First-principles data

Formula  Symmetry  System  Method  Remark  Principal ¹⁷O hyperfine value (smallest in size) [MHz]  Principal ¹⁷O hyperfine value (middle in size) [MHz]  Principal ¹⁷O hyperfine value (largest in size) [MHz]  Core-polarization part of the isotropic ¹⁷O hyperfine coupling [MHz]
HfO2  Pca21  F on O's site next to Ti on Hf's site, charge 0, spin 1/2, on the O site with 3 Hf at a mean 2.10 Å, about C1 symmetry, nucleus: O with 1 Ti at 2.09 Å and 3 Hf at 2.11 to 2.21 Å, 2.09 Å from the atom with the most spin  HSE06  the electron may be partly the host's own  -0.15  3.58  4.36  -0.60
monoclinic ZrO2  P21/c  F on O's site next to N on O's site, charge +1, spin 1/2, on the O site with 3 Zr at a mean 2.09 Å and the O site with 3 Zr at a mean 2.09 Å, about C1 symmetry, nucleus: O with 3 Zr at 2.04 to 2.18 Å, 2.73 Å from the atom with the most spin  HSE06  this charge is never the stable one  -7.89  -8.19  -27.0  5.10
HfZrO4  Pc  Ga-for-Hf substitution next to a N-for-O substitution (GaHf–NO), polar orthorhombic phase, Hf and Zr in alternate (001) planes, charge +1, spin 1/2, on the O site with 2 Hf and 1 Zr at a mean 2.11 Å, about C1 symmetry, nucleus: O with 2 Zr at 1.97 to 2.04 Å, 2.79 Å from the atom with the most spin  HSE06  -  -2.31  -2.48  -11.8  2.30
rutile GeO2  P42/mnm  As-for-Ge substitution next to a N-for-O substitution (AsGe–NO), charge +1, spin 1/2, about Cs symmetry, nucleus: O with 3 Ge at 1.87 to 1.91 Å, 2.69 Å from the atom with the most spin, mean of 2 alike  HSE06  -  -1.68  -1.97  -12.2  2.42